Computed values

- In2HfO5, (001) film, about 11 Å thick (on the ordered crystal's own axes): HSE computed lowest direct band-gap energy E_dir 3.598 eV